Calculated properties

## In2PI [R3m], at 0.5 GPa
PBE+D3(BJ) results
remark: doubtful
electron effective mass: 0.39 m₀

## tetragonal BiOBr [P4/nmm], +2.4% biaxial strain in the (001) plane, other dimensions held
DFT (LDA) results
electron effective mass: 0.38 m₀

## cubic lead hafnium oxide
DFT-PBEsol results
electron effective mass: 0.26 m₀

## β-salt of tartar [C2/c], +1.5% uniaxial strain parallel to [010]
DFT-PBE results
electron effective mass: 0.60 m₀

## Li$_{3}$PS$_{2}$Se$_{2}$ [Fmm2]
DFT (r2SCAN) results
electron effective mass: 0.62 m₀

## Cu2PbO2 [C2/c], -2.25% biaxial strain in the (010) plane
DFT-PBE results
electron effective mass: 0.43 m₀

## barium fluorotitanate [P2/m]
DFT-PBE results
remark: doubtful
electron effective mass: 1.52 m₀

## PbHgS2 [P3m1]
DFT-PBEsol results
electron effective mass: 0.20 m₀

## ZnCd$_{2}$S$_{3}$ [I-4m2], +3% uniaxial strain parallel to [100]
DFT (LDA) results
electron effective mass: 0.14 m₀

## Cd4Zn2Se3Te3 [Cm], -3.6% uniaxial strain along [010]
DFT-PBE results
electron effective mass: 0.06 m₀

## LiSbOSe [R3m], at the lattice parameters of LiSbOS
DFT-PBEsol results
electron effective mass: 0.38 m₀

## Mo$_{3}$WS$_{8}$ [Pmm2], +2% biaxial strain parallel to (010)
PBE+D3(BJ) results
electron effective mass: 0.62 m₀

## Sc$_{3}$InO$_{6}$ [R3]
DFT (LDA) results
electron effective mass: 0.60 m₀

## boron nitride [P-6m2], +3% biaxial (0001) strain at constant perpendicular cell length
GFN1-xTB (tight binding) results
remark: doubtful
electron effective mass: 1.60 m₀

## Mg$_{4}$GeSiO$_{8}$ [P3m1]
DFT-PBEsol results
electron effective mass: 0.41 m₀

## In2GaAlAs4 [Pmm2], -2.4% biaxial strain in the (100) plane, other dimensions held
PBE+D4 results
electron effective mass: 0.05 m₀

## BaTiO2S [Pm]
DFT (r2SCAN) results
remark: doubtful
electron effective mass: 1.10 m₀

## ZnMgSe$_{2}$ [R3m]
DFT-PBEsol results
electron effective mass: 0.13 m₀

## ZnMgO$_{2}$ [P-4m2], -0.8% biaxial strain parallel to (110)
DFT (r2SCAN) results
electron effective mass: 0.29 m₀

## Mg3Cd3Zn2O8 [Pmm2], +3% biaxial strain in the (001) plane, other dimensions held
DFT (r2SCAN) results
electron effective mass: 0.22 m₀

## Zn$_{3}$MgO$_{4}$ [P3m1], -2.4% biaxial strain parallel to (0001)
PBE+D3(BJ) results
electron effective mass: 0.22 m₀

## rock-salt rubidium bromide, -2% uniaxial strain parallel to [001]
r²SCAN+D3(BJ) results
electron effective mass: 0.38 m₀

## AlInO$_{3}$ [R3], +2.25% biaxial (0001) strain at constant perpendicular cell length
DFT-PBEsol results
electron effective mass: 0.25 m₀

## Zr$_{2}$SrBaO$_{6}$ [Amm2]
DFT-PBEsol results
electron effective mass: 0.53 m₀

## BaLaPI$_{2}$ [P-6m2], under 6 GPa
DFT (r2SCAN) results
remark: doubtful: the gap is so narrow that the bands may be inverted
electron effective mass: 1.94 m₀

## SnHfSr$_{2}$O$_{6}$ [P4/m], -0.8% uniaxial strain parallel to [100]
DFT-PBE results
remark: doubtful
electron effective mass: 0.47 m₀

## Ga5AlP6 [P3m1], -1% uniaxial strain along [1-100]
GLLB-SC results
electron effective mass: 0.33 m₀

## cubic rubidium silicofluoride [Fm-3m], -0.5% uniaxial strain parallel to [001]
DFT-PBEsol results
electron effective mass: 0.53 m₀

## CdPbO2 [P4mm], at 6 GPa
DFT-PBE results
electron effective mass: 0.59 m₀

## NbBiSr$_{2}$O$_{6}$ [Pmm2], under 4 GPa
DFT-PBEsol results
electron effective mass: 1.54 m₀

## erniggliite (Tl$_{2}$As$_{2}$SnS$_{6}$), -2.4% biaxial strain parallel to (0001)
DFT (r2SCAN) results
electron effective mass: 0.40 m₀

## NaBCl$_{4}$ [Cmcm]
DFT-PBEsol results
electron effective mass: 0.45 m₀